[HSE06] Ta4W2Ru3 [P-3m1]: calculated VBM–CBM gap = 0.0 eV
[PBEsol] F2Hg [No. 62]: calculated VBM–CBM gap = 0.7 eV
[r2SCAN+D3(BJ)] In2NbO8Ta [No. 3], +1.5% biaxial strain in the (010) plane: calculated VBM–CBM gap = 3.9 eV
[HSE06+D3] PS [No. 15]: calculated VBM–CBM gap = 3.2 eV
[HSE06] Ba3P2 [No. 164] (remark: doubtful): calculated VBM–CBM gap = 0.7 eV
[HSE06] 15R-SZn: calculated VBM–CBM gap = 3.4 eV; vs measured: SZn (β, F-43m): band gap 3.6 eV (0 K)
[HSE06] Ba3BiN [No. 194]: calculated VBM–CBM gap = 1.5 eV
[HSE06] Cd4HgS4Te [No. 44], -1% biaxial strain in the (001) plane: calculated VBM–CBM gap = 1.0 eV